First-principles data

* CsRbPbCd<sub>2</sub>Se<sub>4</sub> [Cm]: hybrid DFT (HSE06) mean Rb–neighbor distance (14 nearest neighbors) 3.980 Å, mean Cs–neighbor distance (14 nearest neighbors) 3.995 Å